First-principles data

Crystal	Case	Method	Mean separation of the defect's hydrogen atom from 2 neighbouring zirconium atoms [Å]
monoclinic ZrO2	Hf-H pair (Hf_Zr–H_i), C1 geometry, q = -1	HSE06 at r2SCAN's lattice	2.016